Calculated properties

| compound | symmetry | method | remark | enthalpy of mixing ΔH_mix from the R3m end members Ga2Al2As3Sb and Ga2Al2As3Bi [meV/atom] |
|---|---|---|---|---|
| Ga4Al4As6BiSb | Pm, #6 | AM05 | doubtful: it includes the strain energy of another functional's geometry | 1.031 |